Q: What does rev-vdW-DF2 give for Bi₃Se₄ [R3̄m, rhombohedral]?
A: The crystallographic density Dx is 7.68 g/cc, the energy relative to competing phases is 52 meV per atom and the electronic density of states at the Fermi level N(EF) is 0.37 per eV per atom.